monoclinic Cr5S8 [C2/m], Se_S (site 2 of 3), 1 out of 16
functional: SevenNet-l3i5 (machine-learned potential)
remark: not the ground state
substitution energy E_sub: 0.28 eV

Ga2NP [R3m], Al substituting for Ga (next to 4 N), 1 in 16
functional: vdW-DF-cx
remark: doubtful: it includes the strain energy of another functional's geometry
substitution energy E_sub: -1.50 eV

rhombohedral KZn2BO3Br2 [R32], As_O, 1 out of 12
functional: r2SCAN
substitution energy E_sub: 5.85 eV

alpha-magnesium sesquicarbide, Ni_C (2-fold site), 1 out of 24
functional: r2SCAN
substitution energy E_sub: 3.73 eV

triclinic diindium tritelluride (In2Te3) [P1], Zn_In (4-fold site), 1 out of 14
functional: LDA
remark: doubtful: it includes the strain energy of another functional's geometry
substitution energy E_sub: 0.42 eV

HfNAt, C substituting for N in a sheet, 1 in 8
functional: SOGGA
remark: doubtful: it includes the strain energy of another functional's geometry
substitution energy E_sub: 3.80 eV

cubic Pd3In [Pm-3m], Sc_Pd, 1 out of 24
functional: r2SCAN
substitution energy E_sub: -2.29 eV

tetragonal TiAu2 [I4/mmm], Pt_Ti, 1 out of 9
functional: r2SCAN+rVV10
substitution energy E_sub: 2.08 eV

D019 Ti3In [P6_3/mmc], Pt_In, 1 out of 6
functional: PBEsol
substitution energy E_sub: -0.62 eV

trigonal InGa2AsSb2 [P3m1], Sn_Sb (next to 1 Ga and 3 In), 1 out of 8
functional: LDA
remark: doubtful: it includes the strain energy of another functional's geometry
substitution energy E_sub: 0.37 eV

triclinic Y4Ni2SnGe4 [P-1], Ga_Ge (8-fold site), 1 out of 12
functional: r2SCAN
substitution energy E_sub: 0.12 eV

orthorhombic Sr2IrPt3Ge4 [C222], Ba_Sr, 1 out of 6
functional: PET-OMat-S (machine-learned potential)
substitution energy E_sub: 0.44 eV